Computed values

Compound	Space group	Case	Method	Result
yttrium aluminium monoclinic (Y4Al2O9)	-	neutral O vacancy (site 4 of 9), supercell size: 60 atoms, reference: pure elements	PBEsol	energy of formation 6.09 eV
cesium silver iridium chloride Cs2AgIrCl6	No. 225	-	optB88-vdW	theoretical band gap Eg 0.53 eV